First-principles data

Fr₂NaDyI₆ (Fm3̄m)
functional: r2SCAN+rVV10 shifted to the HSE06 gap
absorption threshold for vertical transitions at α = 10 μm⁻¹: 4.57 eV
absorption coefficient at 589 nm from direct transitions: 0.00 per μm
ideal solar cell efficiency for a 0.5 μm thick absorber with direct absorption only: 0.0 %

Cs₂PbMgBr₆ (Fm3̄m)
functional: r2SCAN+rVV10 shifted to the HSE06 gap
absorption threshold for vertical transitions at α = 10 μm⁻¹: 4.39 eV
absorption coefficient at 589 nm from direct transitions: 0.00 per μm
ideal solar cell efficiency for a 0.5 μm thick absorber with direct absorption only: 0.0 %

NaIn2GaF6 (Fm-3m)
functional: r2SCAN shifted to the HSE06 gap
absorption threshold for vertical transitions at α = 10 μm⁻¹: 4.34 eV
absorption coefficient at 589 nm from direct transitions: 0.00 per μm
ideal solar cell efficiency for a 0.5 μm thick absorber with direct absorption only: 0.0 %

Na6CaI8 (Fm-3m)
functional: r2SCAN+rVV10 shifted to the HSE06 gap
absorption threshold for vertical transitions at α = 10 μm⁻¹: 5.45 eV
absorption coefficient at 589 nm from direct transitions: 0.00 per μm
ideal solar cell efficiency for a 0.5 μm thick absorber with direct absorption only: 0.0 %

Na₄Ga₃Ge₃O₁₂I (P4̄3n)
functional: r2SCAN shifted to the HSE06 gap
absorption threshold for vertical transitions at α = 10 μm⁻¹: 5.74 eV
absorption coefficient at 589 nm from direct transitions: 0.00 per μm
ideal solar cell efficiency for a 0.5 μm thick absorber with direct absorption only: 0.0 %

SrTe₂ (C2/c)
functional: r2SCAN+rVV10 shifted to the HSE06 gap
absorption threshold for vertical transitions at α = 10 μm⁻¹: 1.08 eV
absorption coefficient at 589 nm from direct transitions: 27 per μm
ideal solar cell efficiency for a 0.5 μm thick absorber with direct absorption only: 20.5 %

AlCrF6 (Fm-3m)
functional: r2SCAN+U shifted to the HSE06 gap
absorption threshold for vertical transitions at α = 10 μm⁻¹: 6.93 eV
absorption coefficient at 589 nm from direct transitions: 0.00 per μm
ideal solar cell efficiency for a 0.5 μm thick absorber with direct absorption only: 0.0 %

NaSr₄B₃N₆ (Im3̄m)
functional: r2SCAN shifted to the HSE06 gap
absorption threshold for vertical transitions at α = 10 μm⁻¹: 4.71 eV
absorption coefficient at 589 nm from direct transitions: 0.00 per μm
ideal solar cell efficiency for a 0.5 μm thick absorber with direct absorption only: 0.0 %

TlBi₃F₁₀ (Fm3̄m)
functional: r2SCAN shifted to the HSE06 gap+SOC
absorption threshold for vertical transitions at α = 10 μm⁻¹: 5.00 eV
absorption coefficient at 589 nm from direct transitions: 0.00 per μm
ideal solar cell efficiency for a 0.5 μm thick absorber with direct absorption only: 0.0 %

erbium gallium garnet (Er₃Ga₅O₁₂)
functional: r2SCAN shifted to the HSE06 gap
absorption threshold for vertical transitions at α = 10 μm⁻¹: 6.07 eV
absorption coefficient at 589 nm from direct transitions: 0.00 per μm
ideal solar cell efficiency for a 0.5 μm thick absorber with direct absorption only: 0.0 %

IrF3 (Fd-3m)
functional: r2SCAN shifted to the HSE06 gap
absorption threshold for vertical transitions at α = 10 μm⁻¹: 4.19 eV
absorption coefficient at 589 nm from direct transitions: 0.00 per μm
ideal solar cell efficiency for a 0.5 μm thick absorber with direct absorption only: 0.9 %

scandium(III) carbonate (I2₁3)
functional: r2SCAN shifted to the HSE06 gap
absorption threshold for vertical transitions at α = 10 μm⁻¹: 6.61 eV
absorption coefficient at 589 nm from direct transitions: 0.00 per μm
ideal solar cell efficiency for a 0.5 μm thick absorber with direct absorption only: 0.0 %

KTl₂AlF₆ (Fm3̄m)
functional: r2SCAN shifted to the HSE06 gap
absorption threshold for vertical transitions at α = 10 μm⁻¹: 6.03 eV
absorption coefficient at 589 nm from direct transitions: 0.00 per μm
ideal solar cell efficiency for a 0.5 μm thick absorber with direct absorption only: 0.0 %

KBa₄Cl₁₀ (C2/m)
functional: r2SCAN+rVV10 shifted to the HSE06 gap
absorption threshold for vertical transitions at α = 10 μm⁻¹: 2.11 eV
ideal solar cell efficiency for a 0.5 μm thick absorber with direct absorption only: 17.1 %

dipotassium dodecahydrododecaborate (Fm3̄)
functional: r2SCAN shifted to the HSE06 gap
absorption threshold for vertical transitions at α = 10 μm⁻¹: 7.77 eV
absorption coefficient at 589 nm from direct transitions: 0.00 per μm
ideal solar cell efficiency for a 0.5 μm thick absorber with direct absorption only: 0.0 %

antiperovskite Li₃HSe
functional: r2SCAN shifted to the HSE06 gap
absorption threshold for vertical transitions at α = 10 μm⁻¹: 5.14 eV
absorption coefficient at 589 nm from direct transitions: 0.00 per μm
ideal solar cell efficiency for a 0.5 μm thick absorber with direct absorption only: 0.0 %